DFT results

According to HSE06 hybrid DFT, indium copper cobalt antimonide (In₃Cu₂Co₂Sb₃) (P3m1) has a computed energy gap of 0.00 eV.